First-principles data

r²SCAN+rVV10 predicts that nitrogen replacing oxygen (N_O) (2-fold site) in NiV2O6 in Amm2 (with 16.7% nitrogen) has a total magnetization of the cell of 3 μ_B and a largest atomic spin magnetic moment of 1.755 μ_B.